| Formula | Space group | Method | 300 K resistivity of 8-nm-wide square nanowires calculated with the r²SCAN functional [micro-ohm cm] |
|---|---|---|---|
| La5AsS4 | #139 | r²SCAN | 35.5 |
| Ti2PtN | #63 | r²SCAN | 28.9 |
| tetragonal WSi2 | - | r²SCAN | 25.3 |
| Sc4GaS3 | #12 | r²SCAN | 52.0 |